Simulation summary

transition-state theory on r²SCAN+rVV10 predicts that the reaction O-H* + AlEt3 → O-AlEt2* + C2H6 (AlEt3 = triethylaluminium) at a full inhibitor layer of (dimethylamino)trimethylsilane (bound by SiMe3(NMe2) + H* → SiC3H9* + C2H7N; 0.7 per nm²) on model SiOCH: methylated a-SiO2, 2.8 Si-CH3 nm⁻², 1.4 OH nm⁻² (1.45 nm² periodic slab, gas held at 10 Pa) (remark: not checked against measurements; one patch of a glass that a learned potential made; the slab may have a lower form; with estimated vibrations) has a base-10 logarithm of the product desorption rate constant in s⁻¹ at 250 °C of 12.9 and a log10 of the reactive sticking probability at 250 °C of -10.9.